DFT results

1. the gas-phase dissociative electron attachment e⁻ + ReOF3 → ReOF2 + F⁻: r2SCAN-D4//ωB97X-D3(BJ) (remark: not checked against measurements) thermochemical threshold Eth(0 K) 1.06 eV
2. gas-phase dissociative ionization e⁻ + CoCp(CO) → Co(CO) + Cp⁺ + 2 e⁻: r2SCAN-D4//ωB97X-D3(BJ) (remark: not checked against measurements) thermochemical threshold Eth(0 K) 12.06 eV
3. the gas-phase dissociative ionization e⁻ + CHF2CHF → C2HF3 + H⁺ + 2 e⁻, parent molecule: 1,2,2-trifluoroethyl radical: ωB97M-V//ωB97X-D3(BJ) (remark: not checked against measurements) thermochemical threshold Eth(0 K) 15.27 eV
4. gas-phase dissociative electron attachment e⁻ + AlCp → Al⁻ + Cp: ωB97M-V//ωB97X-D3(BJ) (remark: not checked against measurements) thermochemical threshold Eth(0 K) 3.78 eV
5. the gas-phase dissociative ionization e⁻ + SiMe2F → SiMe2 + F⁺ + 2 e⁻: PBE0-D3(BJ)//ωB97X-D3(BJ) (remark: not checked against measurements) thermochemical threshold Eth(0 K) 22.97 eV
6. the gas-phase ion-pair formation e⁻ + Nb(OEt)3 → Nb(OEt)2⁺ + OEt⁻ + e⁻: ωB97M-V//ωB97X-D3(BJ) (remark: not checked against measurements) thermochemical threshold Eth(0 K) 9.11 eV
7. gas-phase negative ion formation via e⁻ + RhOBr → RhBr + O⁻: B2GP-PLYP-D3(BJ)//ωB97X-D3(BJ) (remark: not checked against measurements) thermochemical threshold Eth(0 K) 2.66 eV
8. the gas-phase dissociative ionization e⁻ + SnH3I → SnH3 + I⁺ + 2 e⁻: CCSD(T)//ωB97X-D3(BJ) (remark: not checked against measurements) thermochemical threshold Eth(0 K) 12.98 eV
9. gas-phase dissociative ionization e⁻ + SnCl3(NHMe) → SnCl2(NHMe)⁺ + Cl + 2 e⁻: B2GP-PLYP-D3(BJ)//ωB97X-D3(BJ) (remark: not checked against measurements) thermochemical threshold Eth(0 K) 11.32 eV
10. gas-phase DI channel e⁻ + IrBr4 → 2e⁻ + IrBr3⁺ + Br: CCSD(T)//ωB97X-D3(BJ) (remark: not checked against measurements; a ground state's spin is unsure) thermochemical threshold Eth(0 K) 10.89 eV
11. the gas-phase dissociative ionization e⁻ + ZnMeF → ZnMe + F⁺ + 2 e⁻: r2SCAN-D4//ωB97X-D3(BJ) (remark: not checked against measurements) thermochemical threshold Eth(0 K) 23.01 eV
12. gas-phase negative ion formation via e⁻ + CF2Cl → CF2 + Cl⁻: r2SCAN-D4//ωB97X-D3(BJ) (remark: not checked against measurements) thermochemical threshold Eth(0 K) -1.11 eV